Computed values

1. Ba2FeTaO6 (P4/mmm): DFT-r2SCAN (remark: or more) heaviest principal electron mass 50 m_e, maximum eigenvalue of the hole effective-mass tensor 50 m_e
2. GaFeLi2Te4 (#115): r2SCAN+rVV10 (remark: or more) heaviest principal electron mass 50 m_e
3. GaGeP (#156): DFT-r2SCAN (remark: or more) heaviest principal electron mass 50 m_e, maximum eigenvalue of the hole effective-mass tensor 50 m_e
4. Ta2TiZnBa4O12 (#123): DFT-r2SCAN (remark: or more) heaviest principal electron mass 50 m_e
5. Ti2SnO5 (Pmmn): DFT-r2SCAN (remark: or more) heaviest principal electron mass 50 m_e
6. Nb3Pb2RbO10 (#7): DFT-r2SCAN (remark: or more) heaviest principal electron mass 50 m_e, maximum eigenvalue of the hole effective-mass tensor 50 m_e
7. TaO2I (#63): r2SCAN+D4 (remark: or more) heaviest principal electron mass 50 m_e
8. HfBa2S4 (#139): a calculation of effective masses (r2SCAN on HSE06's structure, without spin-orbit coupling) (remark: or more) heaviest principal electron mass 50 m_e